{"compound": "bilayer of BiTeBr (Te-Bi-Br from the bottom) on BiTeBr (Br-Bi-Te from the bottom) in AcB BcA stacking", "system": "site letters run upward through the stack, cations lowercase and anions uppercase", "method": "rev-vdW-DF2", "remark": "not checked against measurements; sensitive to the choice of valence shells", "energy relative to AcB CaB stacking [meV per unit cell]": 113.29, "spacing of the atomic planes bounding the van der Waals gap [angstrom]": 3.997}